Computed values

Formula & Symmetry & Case & observed & Theory & Remark & Result \\
\hline
face-centered cubic elemental silver & - & - & - & WC & - & density of states N(E) averaged over approximately E_F ± 0.2 eV 0.263 states/eV per atom; mean Fermi speed 14.20 10⁵ m/s \\
WReSe4 & - & 2D sheet & - & DFT-PBEsol & - & density of states N(E) averaged over approximately E_F ± 0.2 eV 0.387 states/eV per atom \\
AgCuPdSb & F-43m & on the lattice of AgCuPdAl & - & WC & - & density of states N(E) averaged over approximately E_F ± 0.2 eV 0.236 states/eV per atom; mean Fermi speed 9.877 10⁵ m/s \\
karelianite (vanadium(III) oxide) & - & +1.5% biaxial strain in the (0001) plane & - & DFT (r2SCAN) & doubtful & density of states N(E) averaged over approximately E_F ± 0.2 eV 0.591 states/eV per atom; spin polarization ratio near the Fermi energy 97.36 % \\
bcc iron & - & - & ordered moment = 2.22 μB (bcc, for Fe, polarised neutron diffraction) & DFT-PBE & - & density of states N(E) averaged over approximately E_F ± 0.2 eV 0.936 states/eV per atom; mean Fermi speed 4.211 10⁵ m/s; spin polarization ratio near the Fermi energy 44.73 %; maximum spin magnetic moment on a single atom 2.113 μ_B \\
SnPbGe2 & R3m & +0.5% uniaxial strain along [0001] & - & DFT-PBE & - & density of states N(E) averaged over approximately E_F ± 0.2 eV 0.128 states/eV per atom; ΔE vs. the undeformed cell 0.150 meV per atom; tension-positive uniaxial stress 0.345 GPa \\
TaRu & P4/mmm & - & - & DFT (LDA) & - & density of states N(E) averaged over approximately E_F ± 0.2 eV 0.991 states/eV per atom; mean Fermi speed 4.958 10⁵ m/s \\
Ni4AgCuSn2 & P4/mmm & +0.5% uniaxial strain along [100] & - & DFT-PBEsol & - & density of states N(E) averaged over approximately E_F ± 0.2 eV 0.559 states/eV per atom; ΔE vs. the undeformed cell 0.001 meV per atom; tension-positive uniaxial stress 0.027 GPa \\
Fe3Co2Pt & P4/mmm & - & - & DFT-PBEsol & - & density of states N(E) averaged over approximately E_F ± 0.2 eV 0.717 states/eV per atom; spin polarization ratio near the Fermi energy -52.07 %; maximum spin magnetic moment on a single atom 2.755 μ_B \\
BaMnPBi & I-4m2 & on the lattice of BaMnPSb & - & DFT-PBE & - & density of states N(E) averaged over approximately E_F ± 0.2 eV 0.517 states/eV per atom; maximum spin magnetic moment on a single atom 3.692 μ_B \\
Hf5Al2C3 & R-3m & -3.6% biaxial strain in the (0001) plane & - & DFT-PBEsol & doubtful & density of states N(E) averaged over approximately E_F ± 0.2 eV 0.296 states/eV per atom \\
CoPdGeSi & Pmn2_1 & - & - & DFT (r2SCAN) & - & density of states N(E) averaged over approximately E_F ± 0.2 eV 0.309 states/eV per atom \\